When orthorhombic LaAgO3 [Ama2, no. 40] is calculated with r2SCAN, the volume is 15.0 Å³ per atom.
When rhombohedral Mg2STe [R3m, no. 160] (+4.5% biaxial strain in the (0001) plane, other dimensions held) is calculated with HSE12, the calculated smallest direct gap is 2.574 eV.